First-principles data

ordered Cd0.5Zn0.5Se0.75Te0.25 (space group C2), -0.5% biaxial strain in the (001) plane; r²SCAN (remark: doubtful: the result may have an error that comes from the set-up or the analysis); hole mass (harmonic mean over directions): 0.243 m_e
MgZn5Se2Te4 (space group P3m1); r²SCAN; hole mass (harmonic mean over directions): 0.348 m_e
C2H6N10S2 (space group P-1); HSEsol (remark: doubtful); hole mass (harmonic mean over directions): 1.499 m_e
CBrAs (space group R3m); TASK; hole mass (harmonic mean over directions): 1.685 m_e
ScBr3 (space group P63/m); PBEsol; hole mass (harmonic mean over directions): 0.628 m_e; shear modulus (Hill average): 6.61 GPa; Young's modulus (Hill average): 16.06 GPa; elastic constant C11: 6.41 GPa; elastic constant C12: 1.59 GPa
Cs3TlF4 (space group R3m); EV93; hole mass (harmonic mean over directions): 1.318 m_e
KAgO2 (space group Pmmm), -3% biaxial strain in the (001) plane; SCAN (remark: doubtful); hole mass (harmonic mean over directions): 1.675 m_e
Li10SiP2Se12 (space group P42mc), +1% uniaxial strain along [100], other dimensions held; r²SCAN (remark: doubtful); hole mass (harmonic mean over directions): 2.815 m_e
NaInP (space group P-1); HLE16; hole mass (harmonic mean over directions): 0.439 m_e
C10O10Tc2 (space group C2/c); vdW-DF2 (remark: doubtful); hole mass (harmonic mean over directions): 4.648 m_e
C4H5NO4S (space group P-1); rVV10; hole mass (harmonic mean over directions): 4.326 m_e
ordered Mg0.25Cd0.75S0.75Te0.25 (space group P3m1); r²SCAN; hole mass (harmonic mean over directions): 0.360 m_e
Pb5S2SeTe2 (space group I4mm), at 0.5 GPa; r²SCAN; hole mass (harmonic mean over directions): 0.308 m_e
Mg2Cu3SbO6 (space group R-3c); r²SCAN (remark: doubtful); hole mass (harmonic mean over directions): 4.108 m_e
CsCl-type CsBr; PBEsol (remark: doubtful); hole mass (harmonic mean over directions): 1.020 m_e
C4H6N6O3 (space group C2/c), at 4 GPa; rVV10 (remark: doubtful); hole mass (harmonic mean over directions): 3.282 m_e
BiAs7O12 (space group P1); r2SCAN+D3(BJ) (remark: doubtful); hole mass (harmonic mean over directions): 2.736 m_e
RbLiSnF6 (space group P312); HSE06 (remark: doubtful); hole mass (harmonic mean over directions): 6.432 m_e
Bi2S3 (space group Pccn); r²SCAN; hole mass (harmonic mean over directions): 0.522 m_e
ordered Si0.5Sn0.5 (space group I-4), +1.6% biaxial strain in the (001) plane, other dimensions held; GLLB-SC; hole mass (harmonic mean over directions): 0.113 m_e
NO2 (space group P-1); LDA (remark: doubtful); hole mass (harmonic mean over directions): 1.195 m_e
Sr2ZnO3 (space group P-3m1); rMS-RPBEl (remark: doubtful); hole mass (harmonic mean over directions): 1.220 m_e
Mg5STe4 (space group Imm2); PBEsol; hole mass (harmonic mean over directions): 0.590 m_e; shear modulus (Hill average): 12.72 GPa; Young's modulus (Hill average): 34.44 GPa; Poisson's ratio (Hill average): 0.354; longitudinal speed of sound in a polycrystal: 3.970 km/s
Ba2ZrPdO6 (space group Fm-3m); TASK (remark: doubtful); hole mass (harmonic mean over directions): 2.355 m_e
ordered Ga0.8Al0.2P0.4As0.6 (space group Imm2); r2SCAN+rVV10; hole mass (harmonic mean over directions): 0.211 m_e; median energy of the optical transitions: 4.676 eV
ordered Sr0.5Ca0.5Sn2O5 (space group P1); PBEsol (remark: doubtful); hole mass (harmonic mean over directions): 2.613 m_e
C4H6N4O3S2 (space group P-1), -1.5% biaxial strain in the (100) plane, other dimensions held; rVV10 (remark: doubtful); hole mass (harmonic mean over directions): 5.072 m_e
ordered Ga0.8Al0.2As0.2Sb0.8 (space group Imm2); HLE16 (remark: doubtful: the gap is so narrow that the bands may be inverted); hole mass (harmonic mean over directions): 0.055 m_e
Cd5Hg3S7Te (space group Cm); r²SCAN; hole mass (harmonic mean over directions): 0.261 m_e
β-Ga2Se3 (space group Cc); r²SCAN; hole mass (harmonic mean over directions): 0.405 m_e
Mg2Al2Se5 (space group P-3m1), +1.5% shear strain between [1-100] and [0001]; TM; hole mass (harmonic mean over directions): 0.684 m_e
ordered Mg0.4Cd0.2Hg0.4Te (space group C2221); MGGAC; hole mass (harmonic mean over directions): 0.349 m_e